{"formula": "isolated slab with 6 metal-atom layers built from bulk P21/c HfO₂ in the (001) orientation", "case": "dopants in the middle layers: 1 Zr for Hf in a bare 2×1 cell of 53 Å²", "xc": "one-shot HSE06 on r2SCAN+rVV10 orbitals and geometries", "remark": "not checked against measurements; the k-mesh can miss a band edge", "ionisation energy (mean of both faces) [eV]": 8.16, "electron affinity (mean of both faces) [eV]": 2.79, "calculated band gap (counting any surface states) [eV]": 5.4}